Crystal	Symmetry	Method	Result
LiSr2Pb2	C2/m	r²SCAN	theoretical band gap 0.00 eV
trigonal SrLaTe2	P-3m1	r²SCAN+rVV10	absorption of a small sphere in water (400 to 700 nm) 6.6 μm²/μm³; absorption of a small sphere in water (700 to 1350 nm) 21 μm²/μm³